DFT results

According to DFT (PBE), epsilon-iron monosilicide has a mean atomic volume of 11 Å³ per atom.
According to DFT (PBE), 1H-CaAlSi (P-6m2) has a mean atomic volume of 22 Å³ per atom.